Calculated properties

compound	system	theory	remark	computed band gap (counting any defect levels) [eV]
polar orthorhombic (Pca21) HfO2 with Y on 12.5% of the cation sites and compensating vacancies on 3.12% of the O sites	clamped to the polar phase's (001) plane at -2% biaxial strain, in its own lowest orientation, one quasi-random Hf28Y4O62 cell	HSE06 on r2SCAN+rVV10 geometries	not checked against measurements	5.42